DFT results

| formula | space group | method | E_mix (ref. BiInS₃ and BiInTe₃, both R3m) [meV/atom] |
|---|---|---|---|
| monoclinic In₂Bi₂Te₅S | Pm | r²SCAN+D3(BJ) | 14.83 |